r2SCAN+D4 run on triclinic C7H8S2 [No. 1] finished: average volume per atom = 11.9 Å³/atom
optB86b-vdW run on YOBr [P4/nmm] finished: magnetic moment = 0.00 μ_B/atom